First-principles data

NdZnSbO (P4/nmm) was studied in HSE06 (remark: 4f levels left out), where its calculated E_g equals 0.82 eV.
Ba(O2)2 (C2/c) was studied in HSE06, where its calculated E_g equals 0.22 eV.
CaSiTeO6 (P312) was studied in DD-RSH-CAM with spin-orbit coupling, where its calculated E_g equals 7.56 eV.
Within HSE06, GaSiO3 (I41/a) is found to have a calculated E_g of 4.44 eV.
Within r²SCAN, Zr4CuAl (I422) is found to have a calculated E_g of 0.00 eV.
In the lab, SrTa2O6 (Pnma) shows a band gap of 4.4 eV (orthorhombic). Within G0W0 with spin-orbit coupling, SrTa2O6 (Pnma) is found to have a calculated E_g of 5.27 eV.
As measured, YVO4 (I41/amd) has a band gap of 3.5 eV. wakefieldite (YVO4) was studied in HSE06, where its calculated E_g equals 4.49 eV.
MgCd2O3 (P-3m1) was studied in HSEsol, where its calculated E_g equals 2.12 eV.
Ca5Ga6O14 (Cmc21) was studied in DD-RSH-CAM with spin-orbit coupling, where its calculated E_g equals 6.81 eV.
Within r²SCAN, CdBeSe2 (I-42d) is found to have a calculated E_g of 2.32 eV.
ZnBeGe2N4 (Pc) was studied in G0W0 with spin-orbit coupling, where its calculated E_g equals 4.31 eV.
Within DD-r²SCANH with spin-orbit coupling, Li2HgSiO4 (I-42m) is found to have a calculated E_g of 3.87 eV.
ordered Cd0.125Zn0.875Se (F-43m) was studied in HSE06, where its calculated E_g equals 2.15 eV.
SrGaH5 (Pnma) was studied in HSE06, where its calculated E_g equals 4.60 eV.
Within r²SCAN, GaAlTe3 (Cc) is found to have a calculated E_g of 1.01 eV.
Within HSEsol, Ag2HgSnTeS3 (Cm) is found to have a calculated E_g of 0.61 eV.